First-principles data

[TM] Ga4SSe3 (Pm, #6) (remark: doubtful: it includes the strain energy of another functional's geometry): E − E(Cm order, 39% unlike pairs) = 0.686 meV per atom